Computed values

Crystal; Space group; Case; Functional; Remark; Surface energy σ [J m⁻²]
LiMg2Te2I; Cmc21; (130) slab; r2SCAN+rVV10; -; 0.37
FeRuGe3; P-4c2; (112) slab; DFT (r2SCAN); -; 1.41
Ti4Re3Pd; P4/mmm; (100) slab; DFT (r2SCAN); -; 2.77
Zn12As7Te2; C2/m; (511) slab; DFT (PBEsol); -; 0.47
Ga5Al3GeO14; R3; (21-34) slab; DFT (r2SCAN); -; 1.30
Cr(HF2)3; R-3; (01-12) surface; r2SCAN+U+rVV10; -; 0.47
ZrFeCo; Imma; (011) slab; DFT (r2SCAN); -; 2.40
ZnBeSiO4; R3; (10-11) slab; DFT (r2SCAN); -; 1.33
Ba23HgSb8(BO3)8; Cm; (001) slab; DFT (r2SCAN); may be polar; 0.55
Mg3Ni20B6; Fm-3m; (111) slab, no spin; DFT (r2SCAN); -; 2.23
SrPbTe2; P-3m1; (0001) slab; r2SCAN+rVV10; -; 0.47
SrCa2SnTe4; I4/mmm; (001) slab; DFT (r2SCAN); -; 0.30